Simulation summary

Calculations on the point defect Al_Mg in orthorhombic Ba2MgBi2 (space group Cmc21) (in the growth that favours it most) with r²SCAN+rVV10 with HSE06 band edges yield an E_form at the VBM (q = +1) of -0.10 eV and an E_form at the VBM (q = 0) of 0.84 eV.
Calculations on the point defect Al_i in cubic ZnAl2S4 (space group Fd-3m) (in the growth that favours it most) with r²SCAN with HSE06 band edges yield an E_form at the VBM (q = +3) of -2.90 eV, an E_form at the VBM (q = +1) of 1.50 eV, an E_form at the VBM (q = 0) of 4.20 eV and an E_form at the VBM (q = -1) of 7.26 eV.